Simulation summary

formula; space group; case; functional; result
InAl3C3; P-6m2; Pb substituting for In, 1 in 4; PET-OMAD-S (machine-learned potential); substitution energy 0.51 eV
NbWS4; -; two-dimensional crystal; r²SCAN; work function 6.05 eV
HgZn5Te6; Cm; (010) surface, 6.5 Å film; r²SCAN; electron affinity 3.58 eV
monoclinic Bi3SbSe2Te4; No. 6; two-dimensional crystal, 1L; PBE+D3(BJ); "mean distance to the nearest neighbour 2.987 Å; height between the outermost atoms 7.482 Å; lattice constant a 4.240 Å; lattice constant b 7.356 Å"